rev-vdW-DF2//r²SCAN+rVV10 gives the reaction Hf(OCH3)* + F* + CH3OH(g) → Hf(OCH3)2* + HF(g) at a top Hf atom (originally bonded to 6 F; already out on the surface, 6.3 Å from its lattice site) on fluorinated monoclinic HfO2(-111), with 18.3 F per nm² (in a rebuilt form of the surface, 1.31 nm² cell) (remark: not checked against measurements; includes a rearrangement of the surface; the surface has many rebuilt forms, and lower ones may exist; the surface is metastable, as it has a lower form) a reaction energy of the ligand uptake step of 0.20 eV.
HSE06-D3(BJ)//r²SCAN+rVV10 predicts that the reaction Al* + F* + SiI4(g) → AlI* + SiFI3(g) at a top Al atom (originally bonded to 3 F and 3 O) on (0001) surface of fluorinated α-Al2O3, 10.2 F atoms/nm² (in a rebuilt form of the surface, 1.37 nm² cell) (remark: not checked against measurements; the surface has many rebuilt forms, and lower ones may exist) has a reaction energy of the ligand uptake step of -0.67 eV.
r²SCAN+rVV10 predicts that the reaction Ga(NH2)2* + F* + NH3(g) → Ga(NH2)3* + HF(g) at a top Ga atom (originally bonded to 5 F) on GaF3(01-12) at its fivefold site (2.01 nm² cell) (remark: not checked against measurements; a state may be metastable) has a reaction energy of the ligand uptake step of 0.25 eV.
r²SCAN+rVV10 predicts that the reaction Al(THF)* + THF(g) → Al(THF)2* at a top Al atom (originally bonded to 6 F) on 6-fold site of α-AlF3(01-12) (1.92 nm² cell) (remark: not checked against measurements; a state may be metastable) has a reaction energy of the ligand uptake step of -0.17 eV.
RPBE//r²SCAN+rVV10 predicts that the reaction Zr(OH)2* + F* + H2O(g) → Zr(OH)3* + HF(g) at the added Zr atom (originally bonded to 6 F) on β-ZrF4(100) + 1 ZrF4 unit (1.54 nm² cell) (remark: not checked against measurements) has a reaction energy of the ligand uptake step of 0.56 eV.
rev-vdW-DF2//r²SCAN+rVV10 predicts that the reaction Hf(C2H5)* + F* + Zn(C2H5)2(g) → Hf(C2H5)2* + ZnF(C2H5)(g) at a top Hf atom (originally bonded to 6 F) on (-111) HfF4 (1.78 nm² cell) (remark: not checked against measurements) has a reaction energy of the ligand uptake step of 1.13 eV.